Compound; System; Method; Remark; ΔETS relative to the clean surface (gas-phase reference for both) [eV]
elementary step (CH3)2NNH2* → N(CH3)2* + NH2* over Ir(111) at a (Cp) precoverage of 1.9 per nm²; 1.61 nm² cell; optB88-vdW//rev-vdW-DF2; "the same calculation in rev-vdW-DF2 missed its lab check on clean surfaces' barriers; the layer has a lower arrangement that the search missed; the clean surface's cell may differ in width"; 0.51
decomposition of surface-bound CH3CH2OH to surface-bound CH3CH2O and H on Mo(110) with 2.9 coadsorbed (CH3)3CN per nm²; 1.75 nm² cell; r²SCAN+rVV10//rev-vdW-DF2; "the same calculation in rev-vdW-DF2 missed its lab check on clean surfaces' barriers; the clean surface's cell may differ in width"; 0.47
the reaction Rh(EtCp)(CO)2* + H* → Rh(CO)2* + EtCpH* on Rh(111) precovered with 10.2 H per nm²; 1.57 nm² cell, EtCpH: 1-ethylcyclopentadiene; RPBE//rev-vdW-DF2; "the barrier may be too high, as the path starts above the reactants' lowest state; the clean surface's value is doubtful; the clean surface's cell may differ in width"; 0.91
splitting of surface-bound CH3CH2OH into surface-bound CH2CH2OH and one hydrogen adatom on ruthenium (0001) precovered with methylcyclopentadienyl at an areal density of 1.9 nm⁻²; 1.59 nm² cell; optB88-vdW//rev-vdW-DF2; "the same calculation in rev-vdW-DF2 missed its lab check on clean surfaces' barriers; the clean surface's cell may differ in width"; 0.38
the reaction SiHCl3* → SiCl3* + H* on Si-terminated tetragonal MoSi2(112) precovered with 6.5 Br per nm²; 1.24 nm² cell; rev-vdW-DF2; "this method missed its lab check on clean surfaces' barriers; the layer has a lower arrangement that the search missed; the surface itself rearranges; counts from the reactant's rearranged layer; the top may be too high, as its layer is in a higher form than the reactant's; it binds differently on the clean surface"; 1.17